{"compound": "HfAuAgZn", "space_group": "#216", "system": "lattice fixed to that of HfAuCuZn", "method": "r2SCAN", "avg. NN distance r_NN [Å]": 2.750, "mean distance d_avg of the 8 nearest atoms from the Ag site [Å]": 2.750}
{"compound": "LuAlSi", "space_group": "#109", "system": "lattice fixed to that of YAlSi", "method": "r2SCAN", "avg. NN distance r_NN [Å]": 2.628, "mean distance d_avg of the 12 nearest atoms from the Lu site [Å]": 3.150}
{"compound": "PdAuIn2", "space_group": "#225", "system": "lattice fixed to that of PdNiIn2", "method": "r2SCAN", "avg. NN distance r_NN [Å]": 2.775, "mean distance d_avg of the 8 nearest atoms from the Au site [Å]": 2.775}
{"compound": "HfRuCoAl", "space_group": "#216", "system": "lattice fixed to that of HfRuIrAl", "method": "r2SCAN", "avg. NN distance r_NN [Å]": 2.703, "mean distance d_avg of the 8 nearest atoms from the Co site [Å]": 2.703}
{"compound": "RuAsP", "space_group": "#31", "system": "biaxially strained by +3% in the (001) plane, cell otherwise fixed", "method": "r2SCAN", "avg. NN distance r_NN [Å]": 2.387, "shortest Ru–X distance (X in the first shell) [Å]": 2.369, "first-shell Ru bond distance (max.) [Å]": 2.559}
{"compound": "Cs2LiBiCl6", "space_group": "Fm-3m", "system": "on the lattice of Cs2LiYCl6", "method": "r2SCAN", "avg. NN distance r_NN [Å]": 2.791, "mean distance d_avg of the 6 nearest atoms from the Bi site [Å]": 2.694}
{"compound": "NbInO2", "space_group": "#166", "system": "lattice fixed to that of VInO2", "method": "r2SCAN", "avg. NN distance r_NN [Å]": 2.113, "mean distance d_avg of the 6 nearest atoms from the Nb site [Å]": 2.100}
{"compound": "Ta3Nb5Pt2", "space_group": "Amm2", "system": "+2.4% shear strain between [010] and [100]", "method": "r2SCAN", "avg. NN distance r_NN [Å]": 2.763, "shortest Pt–X distance (X in the first shell) [Å]": 2.737, "first-shell Pt bond distance (max.) [Å]": 3.055}